Computed values

r2SCAN+rVV10 predicts that aniline adsorbed on bare WC(0001), ending in W (molecular adsorbate, areal density 1.14 nm⁻²) has a Bader charge on the adsorbate (net, positive for electron loss) of -1.00 e and an adsorbate-induced work function change of -1.62 eV. rev-vdW-DF2 predicts that CCOH/RuAl(110) with mixed Al/Ru termination has a Bader charge on the adsorbate (net) of -0.70 e, a change in work function due to adsorption of one adsorbate per 1.01 nm² of -0.18 eV and an ω_max of the adsorbate (harmonic) of 3592 cm^-1. rev-vdW-DF2 predicts that atomic H adsorbed on Al-terminated θ-CuAl2(001) precovered with 2.2 dmap per nm² (1.83 nm² cell, dmap: 1-dimethylamino-2-propoxide) (remark: the surface itself rearranges) has a Bader charge on the adsorbate (net) of -0.73 e, a change in work function due to adsorption of 0.06 eV and an ω_max of the adsorbate (harmonic) of 1583 cm^-1. rev-vdW-DF2 predicts that Rh(MeCp)(chd) adsorbed on Rh(111) precovered with 7.6 O per nm² (1.57 nm² cell, chd: 1,3-cyclohexadiene) (remark: includes a transfer of charge that depends on the cell, and is probably overstated; the layer has a lower arrangement that the search missed; the search may have missed a lower arrangement of the layer) has a Bader charge on the adsorbate (net) of 0.54 e, a change in work function due to adsorption of -1.68 eV and an ω_max of the adsorbate (harmonic) of 3152 cm^-1. rev-vdW-DF2 gives atomic hydrogen adsorbed on iridium (211) with CO preadsorbed at 9.1 per nm² (slab area 1.09 × 10⁻¹⁴ cm² per cell) a Bader charge on the adsorbate (net) of -0.10 e, a change in work function due to adsorption of -0.02 eV and an ω_max of the adsorbate (harmonic) of 1406 cm^-1. r2SCAN+rVV10 predicts that trimethylchlorosilane (TMCS) on a bare (110)-oriented IrO2 substrate (molecular adsorbate, areal density 0.83 nm⁻²) (remark: the thin slab distorts; at best metastable, as a reacted form is lower in r2SCAN+rVV10) has a Bader charge on the adsorbate (net, positive for electron loss) of 0.32 e and an adsorbate-induced work function change of -1.44 eV. rev-vdW-DF2 gives Mo(PF3)3/Mo5Si3(110) (Si-terminated) a Bader charge on the adsorbate (net) of -0.32 e, a change in work function due to adsorption of one adsorbate per 1.68 nm² of 0.43 eV and an ω_max of the adsorbate (harmonic) of 846 cm^-1. rev-vdW-DF2 predicts that RhCl adsorbed on Si-terminated MnP-type RhSi(011) (axes b < a < c) precovered with 3.8 Cl per nm² (1.58 nm² cell) has a Bader charge on the adsorbate (net) of -0.87 e, a change in work function due to adsorption of 0.07 eV and an ω_max of the adsorbate (harmonic) of 327 cm^-1. rev-vdW-DF2 gives SiCl4(ads) on CoSi(100) (Co/Si-terminated, precovered with Cp at 1.9 × 10¹⁴ cm⁻²) (slab area 1.56 × 10⁻¹⁴ cm² per cell) a Bader charge on the adsorbate (net) of -0.06 e, a change in work function due to adsorption of -0.16 eV and an ω_max of the adsorbate (harmonic) of 589 cm^-1. rev-vdW-DF2 gives SiH3CH3 on Si-terminated C54 TiSi2(111) with preadsorbed C6H6 (1.7 nm⁻²) (slab area 1.82 × 10⁻¹⁴ cm² per cell) (remark: an adsorbed state may be short-lived) a Bader charge on the adsorbate (net) of -0.50 e, a change in work function due to adsorption of 0.04 eV and an ω_max of the adsorbate (harmonic) of 3013 cm^-1. r2SCAN+rVV10 predicts that BCl3 adsorption complex on hydroxylated α-Al2O3(0001) (5.1 terminal OH/nm², 5.1 bridging OH/nm²) (molecular adsorbate, areal density 0.73 nm⁻²) (remark: at best metastable, as a reacted form is lower in r2SCAN+rVV10) has a Bader charge on the adsorbate (net, positive for electron loss) of -0.01 e and an adsorption-induced vacuum level shift of 0.52 eV. rev-vdW-DF2 predicts that AlI3 adsorbed on the Cl-precovered (6.6 nm⁻²), Al/Co-terminated CoAl(110) surface (slab area 0.91 × 10⁻¹⁴ cm² per cell) (remark: the layer rearranges into a higher form than its reference, and a lower one may exist) has a Bader charge on the adsorbate (net) of 0.63 e, a change in work function due to adsorption of 0.32 eV and an ω_max of the adsorbate (harmonic) of 346 cm^-1. rev-vdW-DF2 predicts that Mo((CH3)3CN)2(N(CH3)2)2 adsorbed on Si-terminated tetragonal MoSi2(112) precovered with 4.8 CH3 per nm² (slab area 1.65 × 10⁻¹⁴ cm² per cell) has a Bader charge on the adsorbate (net) of 0.00 e, a change in work function due to adsorption of -0.08 eV and an ω_max of the adsorbate (harmonic) of 3045 cm^-1. rev-vdW-DF2 gives SiHCl3(ads) on Mo3Si(110) (Si-term., 3.0 CO/nm² preadsorbed) (slab area 1.35 × 10⁻¹⁴ cm² per cell) a Bader charge on the adsorbate (net) of 0.00 e, a change in work function due to adsorption of -0.22 eV and an ω_max of the adsorbate (harmonic) of 2083 cm^-1. rev-vdW-DF2 predicts that SiH2I on N(CH3)2-precovered (4.0 nm⁻²) Si-terminated tetragonal WSi2(112) (slab area 1.24 × 10⁻¹⁴ cm² per cell) has a Bader charge on the adsorbate (net) of -0.19 e, a change in work function due to adsorption of 0.49 eV and an ω_max of the adsorbate (harmonic) of 2197 cm^-1. rev-vdW-DF2 predicts that cyclo[CH2CH2CHCHCH] on the Al-terminated (110) surface of D0₂₃ ZrAl3 has a Bader charge on the adsorbate (net) of -0.84 e, a change in work function due to adsorption of one adsorbate per 1.47 nm² of -0.32 eV and an ω_max of the adsorbate (harmonic) of 3072 cm^-1. r2SCAN+rVV10 predicts that GaMe3 adsorbed on bare monoclinic WO3(001) (molecular adsorbate, areal density 0.92 nm⁻²) (remark: at best metastable, as a reacted form is lower in r2SCAN+rVV10) has a Bader charge on the adsorbate (net, positive for electron loss) of 0.09 e and an adsorption-induced vacuum level shift of -0.04 eV. rev-vdW-DF2 predicts that SiHI2* on NiSi2(111) (Si-terminated) with 8.7 Cl per nm² pre-adsorbed (slab area 1.15 × 10⁻¹⁴ cm² per cell) (remark: the surface itself rearranges; an adsorbed state may be short-lived) has a Bader charge on the adsorbate (net) of 0.08 e, a change in work function due to adsorption of -0.03 eV and an ω_max of the adsorbate (harmonic) of 2162 cm^-1. r2SCAN+rVV10 gives (benzene)(1,3-cyclohexadiene)ruthenium adsorbed on W(110), with half a layer of O in threefold hollows (2×1) (molecular adsorbate, areal density 0.88 nm⁻²) (remark: partly dissociated, with a bond stretched by over 18%; at best metastable, as a reacted form is lower in r2SCAN+rVV10) a Bader charge on the adsorbate (net, positive for electron loss) of -0.05 e and an adsorbate-induced work function change of -1.19 eV. rev-vdW-DF2 gives Hf(HBr)N adsorbed on Hf/N-terminated HfN(100) a Bader charge on the adsorbate (net) of -0.50 e, a change in work function due to adsorption of one adsorbate per 1.03 nm² of 0.59 eV and an ω_max of the adsorbate (harmonic) of 1469 cm^-1. r2SCAN+rVV10 predicts that O2 adsorbed on fluorinated MgO(111), with 13.1 bridging F per nm² (coverage 1.09 per nm², intact) has a Bader charge on the adsorbate (net, positive for electron loss) of 0.00 e, an adsorption-induced vacuum level shift of -0.01 eV and an adsorbate spin magnetic moment from Hirshfeld partitioning (absolute value) of 1.99 μ_B. rev-vdW-DF2 predicts that Al(CH3)2Cl* on Al3Ti(110) (Al-terminated) with 6.4 I per nm² pre-adsorbed (slab area 1.4 × 10⁻¹⁴ cm² per cell) (remark: the surface itself rearranges; the layer rearranges into a lower form than its reference; an adsorbed state may be short-lived) has a Bader charge on the adsorbate (net) of -0.08 e, a change in work function due to adsorption of -0.17 eV and an ω_max of the adsorbate (harmonic) of 3022 cm^-1. rev-vdW-DF2 gives N2 adsorbed on Ru(0001) precovered with 1.3 dmpd per nm² (1.59 nm² cell, dmpd: 2,4-dimethylpentadienyl) a Bader charge on the adsorbate (net) of -0.30 e, a change in work function due to adsorption of 0.10 eV and an ω_max of the adsorbate (harmonic) of 2089 cm^-1. rev-vdW-DF2 predicts that SiCl4 adsorbed on Ni-terminated δ-Ni2Si(100) (axes b < a < c) precovered with 3.8 SiCl per nm² (1.05 nm² cell) has a Bader charge on the adsorbate (net) of 0.01 e, a change in work function due to adsorption of -0.38 eV and an ω_max of the adsorbate (harmonic) of 602 cm^-1. r2SCAN+rVV10 predicts that atomic N adsorbed on bare tetragonal SrTiO3(001), TiO2-ended (areal density of adsorbates: 0.83 nm⁻²) (remark: the real surface's reconstruction is left out; a bond of the surface opens) has a Bader charge on the adsorbate (net, positive for electron loss) of -0.51 e, an adsorption-induced vacuum level shift of 0.18 eV and an adsorbate spin magnetic moment from Hirshfeld partitioning (absolute value) of 0.55 μ_B. r2SCAN+rVV10 gives acetic acid adsorbed on fluorinated rutile GeO2(110), with 5.6 terminal F and 5.6 bridging F per nm² (molecular adsorbate, areal density 0.93 nm⁻²) (remark: at best metastable, as a reacted form is lower in r2SCAN+rVV10) a Bader charge on the adsorbate (net, positive for electron loss) of 0.03 e and an adsorption-induced vacuum level shift of -0.51 eV. r2SCAN+rVV10 gives SiH2Cl2 adsorbate on a clean TaC(100) substrate (molecular adsorbate, areal density 0.78 nm⁻²) (remark: at best metastable, as a reacted form is lower in r2SCAN+rVV10) a Bader charge on the adsorbate (net, positive for electron loss) of 0.01 e and an adsorbate-induced work function change of 0.20 eV. rev-vdW-DF2 predicts that Ni(cyclo[C(CHCH3)CHCHCHCH])(EtCp) adsorbed on Ni/Si-terminated NiSi(010) (axes b < a < c) (remark: an adsorbate's ring lies on the surface, and has nearly left its metal) has a Bader charge on the adsorbate (net) of -2.75 e, a change in work function due to adsorption of one adsorbate per 1.73 nm² of -1.01 eV and an ω_max of the adsorbate (harmonic) of 3079 cm^-1. r2SCAN+rVV10 gives Pt(MeCp)Me3 adsorbed on fluorinated bixbyite In2O3(111), with 3.4 bridging F per nm² (molecular adsorbate, areal density 0.56 nm⁻²) a Bader charge on the adsorbate (net, positive for electron loss) of 0.11 e and an adsorption-induced vacuum level shift of -0.48 eV. rev-vdW-DF2 gives CH3O/Ni2Al3(10-11) (Al-terminated) a Bader charge on the adsorbate (net) of -0.94 e, a change in work function due to adsorption of one adsorbate per 1.21 nm² of -0.28 eV and an ω_max of the adsorbate (harmonic) of 3008 cm^-1. r2SCAN+rVV10 gives ClF3 adsorbate on a clean InP(110) substrate (molecular adsorbate, areal density 0.68 nm⁻²) (remark: at best metastable, as a reacted form is lower in r2SCAN+rVV10) a Bader charge on the adsorbate (net, positive for electron loss) of -0.77 e and an adsorption-induced vacuum level shift of 0.65 eV. rev-vdW-DF2 predicts that Al(dmap)I adsorbed on Al/Cu-terminated η2-CuAl(001) (axes b < c < a) (dmap: 1-dimethylamino-2-propoxide) has a Bader charge on the adsorbate (net) of -0.70 e, a change in work function due to adsorption of one adsorbate per 1.23 nm² of -1.40 eV and an ω_max of the adsorbate (harmonic) of 3048 cm^-1.